DFT results

FeCrVO<sub>7</sub> (#9) by r2SCAN+U => enthalpy of formation -1.84 eV/atom
MnFe<sub>2</sub>Si<sub>2</sub> (#83) by PBE => enthalpy of formation -0.40 eV/atom
Al2SiO2N2 (Pm) by r2SCAN => enthalpy of formation -2.24 eV/atom
TlAlI<sub>4</sub> (#31) by HSEsol => enthalpy of formation -0.76 eV/atom
K2SrBe2F8 (R-3m) by r2SCAN => enthalpy of formation -3.60 eV/atom
LuAuSe2 (R-3m) by r2SCAN+rVV10 => enthalpy of formation -1.22 eV/atom
Rb<sub>3</sub>W<sub>2</sub>Br<sub>9</sub> (#160) by r2SCAN+rVV10 => enthalpy of formation -1.19 eV/atom
Pb6Mg2Ge11O30 (R-3) by r2SCAN+rVV10 => enthalpy of formation -1.83 eV/atom
LaPt<sub>5</sub> (#191) by r2SCAN => enthalpy of formation -0.83 eV/atom
Na<sub>2</sub>SrSn<sub>4</sub> (#15) by PBE => enthalpy of formation -0.36 eV/atom
ScFeSi (#62), NM calculation by r2SCAN => enthalpy of formation -0.52 eV/atom
CaCu4Al8 (I4/mmm) by r2SCAN => enthalpy of formation -0.29 eV/atom
Eu2HF3 (P21/m) by r2SCAN => enthalpy of formation -3.22 eV/atom
Na<sub>2</sub>GeN<sub>2</sub> (#122) by HSEsol => enthalpy of formation -0.17 eV/atom
V<sub>2</sub>BeP (#38), NM calculation by r2SCAN => enthalpy of formation -0.64 eV/atom
Ba<sub>5</sub>Pb<sub>11</sub>F<sub>32</sub> (#6) by PBE0 => enthalpy of formation -2.91 eV/atom